Computed values

Compound & Symmetry & Theory & Mean Bader atomic volume of zirconium [Å³] & Mean Bader atomic volume of gallium [Å³] & Mean Bader atomic volume of carbon [Å³] \\
\hline
Zr$_{2}$GaC & #166 & r2SCAN meta-GGA & 13.9 & 25.0 & 14.6 \\